According to DFT-HSE06, fergusonite LuNbO4 (No. 15) has a volume per atom of 11.9 A^3/atom. At the PET-MAD-S 1.6 (machine-learned potential) level, rhombohedral In2S (No. 166) shows an enthalpy of formation of -0.39 eV/atom. Measurements on Ni3Si (Pm-3m) find a = 3.5 Å (L1_2) and a density of 7.91 g/cm³ (X-ray). At the DFT-r2SCAN level, L12 Ni3Si shows a lattice parameter a of 3.466 Å, a ρ of 8.142 g/cm^3, a mean nearest-neighbor separation of 2.451 Å and a mean interatomic distance between silicon and its 12 nearest neighbouring atoms of 2.451 Å. At the PET-OMat-S (machine-learned potential) level, YZrCo2Al (Imm2) shows a GH of 32.91 GPa, an aggregate Young's modulus Y (VRH) of 90.03 GPa, a Hill-averaged Poisson ratio of 0.368, a polycrystalline longitudinal sound velocity of 5.011 km/s, a polycrystalline shear wave velocity of 2.290 km/s and a θD from the mean sound velocity of 297.7 K. At the DFT-HSE06 level, tetragonal MgPbP2 (No. 122) shows an enthalpy of formation of -0.16 eV/atom. At the DFT-PBEsol level, trigonal NaAgCdSeS (No. 156) (2 + 2 superlattice) shows a volume per atom of 22.3 A^3/atom. At the DFT-HSE06 level, orthorhombic Sc2Zr3Ti3P4 (No. 25) (1 + 1 superlattice) shows an enthalpy of formation of -1.14 eV/atom. According to HSEsol, triclinic Cu4SnGeS6 (No. 1) (1 + 1 superlattice) has a calculated energy gap of 0.80 eV.